| formula | symmetry | method | remark | formation energy [eV per atom] |
|---|---|---|---|---|
| NbCdBr4 | C2/m | LAK | doubtful: it includes the strain energy of another functional's geometry | -0.95 |
| Rb3Sc3Te4Se2 | C2/m, No. 12 | r²SCAN+D3(BJ)-ATM | - | -1.61 |
| Mg4Pb2Se5S | C2/m, No. 12 | HSE06 | - | -1.11 |
| Mg5Ti3 | I4/mmm | rev-vdW-DF2 | - | 0.21 |
| Zr2SSe3 | P-1, No. 2 | r²SCAN+rVV10 | - | -1.64 |
| Ba2AlO3Br | P4/nmm | PBEsol | - | -2.77 |
| Sr2RuRhSi2 | P-4m2, No. 115 | PET-MAD-S 1.6 (machine-learned potential) | - | -0.76 |
| W2ZnS4 | Fd-3m, No. 227 | HSE06 | - | -0.33 |
| PdNiGe2Si2 | R-3m, No. 166 | PBEsol | - | -0.26 |
| K2HfRuO6 | Fm-3m, No. 225 | TM | doubtful | -2.04 |
| CsTlCu2Br2Cl2 | C2 | PET-OMAD-S (machine-learned potential) | - | -0.89 |
| Pb3Zn2S2Te3 | Cm, No. 8 | MACE-MPA-0 (machine-learned potential) | - | -0.40 |